Compound	Symmetry	Case	Method	Remark	Result
Na3NdSc2Te6	C2/m	V_Nd	r2SCAN+rVV10 with HSE06 band edges	further charges may be stable	non-4f unpaired-electron count for net charge +1 0.00; non-4f unpaired-electron count for net charge -2 1; non-4f unpaired-electron count for net charge -3 0.00
Ba2In5P5	Pnma	(001) surface, ending in InP over In and P, from the bulk band edges	r2SCAN+rVV10	-	electron affinity 3.70 eV
β-gallium oxide	-	V_O–V_Ga	HSE06	v_Ga–v_O can rearrange into a lower defect	metastable (+1/0) donor level above the valence band 0.93 eV; metastable donor ionization energy (+1/0) 3.25 eV
Zr2Ta3Ir	P63/mmc	(0001) surface, ending in Ir over Zr and, on the other side, ending in Zr over 3 Ta	r²SCAN	-	average surface energy 2.88 J/m^2; directionally averaged mean tensile surface stress f 2.3 N/m
ordered CuIn0.5Al0.5S2	I-4	-	r²SCAN	-	computed band gap E_g 1.17 eV
SrCa4O5	C2/m	Li on Sr's site	r2SCAN with HSE06 band edges	further charges may be stable	ZPL (e⁻ capture at q = 0) 4.25 eV; lattice relaxation energy for electron capture by the 0 charge state 0.92 eV; mean phonon energy ħω for electron capture at q = 0 52 meV; lower-bound Huang-Rhys factor for capture of an electron by the defect with charge 0 17.7; classical barrier height E_b for radiationless electron capture at defect charge 0 2.99 eV; luminescence band maximum for radiative capture of an electron by the defect with charge 0 3.33 eV
cubic yttrium oxide	Ia-3	Na_Y, 8a site at (0, 0, 0)	DD-RSH-CAM	-	ZPL (e⁻ capture at q = -1) 4.57 eV; lattice relaxation energy for electron capture by the -1 charge state 1.38 eV; mean phonon energy ħω for electron capture at q = -1 48 meV; lower-bound Huang-Rhys factor for capture of an electron by the defect with charge -1 28.7; classical barrier height E_b for radiationless electron capture at defect charge -1 1.84 eV; luminescence band maximum for radiative capture of an electron by the defect with charge -1 3.19 eV
CoPaTe2	R3m	-	r2SCAN+rVV10	-	exfoliation energy (E_exf) 19.6 meV Å⁻²; E_exfoliation 80 meV/atom; exfoliation energy from a more stable stacking 20.4 meV Å⁻²